Calculated properties

With HSE06 hybrid DFT, we obtain for C on O's site next to Sc on Zr's site in monoclinic ZrO2 (P21/c) (charge +1, spin 1, on the O site with 3 Zr at a mean 2.09 Å, about C1 symmetry, nucleus: Zr with 6 O at 2.04 to 2.33 Å and 1 C at 2.46 Å, 2.46 Å from the atom with the most spin) (remark: the isotropic part is numerically unsure by about 3 MHz; the isotropic part lacks core polarization) a principal ⁹¹Zr hyperfine value (smallest in size) of -23.5 MHz, a principal ⁹¹Zr hyperfine value (middle in size) of -23.9 MHz and a principal ⁹¹Zr hyperfine value (largest in size) of -39.7 MHz.